Calculated properties

ZrCl3 (No. 193), neutral chlorine self-interstitial, 24-site supercell, μ_Cl at the Cl-rich limit / rev-vdW-DF2 / formation energy: -0.96 eV
ScTaB4 (Pmmm), neutral H interstitial, 24-atom cell, from the pure elements / optB88-vdW (remark: doubtful: it includes the strain energy of another functional's geometry) / formation energy: 1.56 eV
CdZnGeSiO6 (No. 146) / DFT (PBE) / mean electron effective mass: 0.25 m_e
ZrSiO4 (F-43m), (110) surface, 11.7 Å film / DFT (PBE) / ionization energy: 5.53 eV
Zn2SeTe(11-20) surface (No. 156), 6.2 Å thick layer / DFT (PBEsol) / ionization energy: 5.65 eV
Ta2TiC3 (P-3m1), (10-10) surface, 5.4 Å film / DFT (PBEsol) / mean distance to the nearest neighbour: 2.018 Å / distance between the film's outermost nuclei: 4.192 Å / shortest distance between two atoms: 1.998 Å
NiPtIr2Si4 (No. 6), neutral iridium vacancy (site 2 of 2), 32-atom cell, chemical potentials of the pure elements / DFT (PBE) / formation energy: 2.32 eV
MnNaP(100) surface (No. 129), 5.6 Å thick layer / DFT (LDA) / density of states within about 0.2 eV of the Fermi level: 0.615 states/eV per atom / spin polarisation near the Fermi level: -48.01 % / largest spin moment on one atom: 2.840 μB
ZnMg5S6 (No. 12), neutral magnesium-on-sulfur antisite defect (next to 6 Mg), 24-site supercell / DFT (LDA) (remark: doubtful) / net spin moment of the cell: 0.054 μB
CdZn2Sb2P4 (No. 111), gallium substitutional on cadmium, 1 in every 4 substituted / DFT (LDA) / density of states within about 0.4 eV of the Fermi level: 0.244 states/eV per atom
SnSi2Ge3 (Cm), neutral Ge vacancy (site 4 of 4), 36-atom cell / DFT (LDA) (remark: doubtful) / net spin moment of the cell: 0.249 μB / largest spin moment on one atom: 0.033 μB
WTa(010) surface (No. 65), 9.3 Å thick layer / vdW-DF-cx / work function: 4.44 eV
VSi2, slab cut parallel to the (0001) plane, thickness ≈ 10 Å, Ta substituted for the outermost V / DFT (LDA) (remark: doubtful) / density of states within about 0.2 eV of the Fermi level: 0.700 states/eV per atom
InSc2BiN4 (No. 123), neutral nitrogen vacancy (next to 2 In and 4 Sc), 32-atom cell, chemical potentials of the pure elements / SevenNet-0 (machine-learned potential) / formation energy: 2.00 eV
AlInGa2P4 (I-42m), neutral Ga-on-In antisite, 32-atom cell, from the pure elements / PET-MAD-S 1.6 (machine-learned potential) / formation energy: -0.28 eV
Ba4HfTiZr2O12 (I4/mmm) / mBJ (remark: doubtful) / hole mass (harmonic mean over directions): 1.528 m_e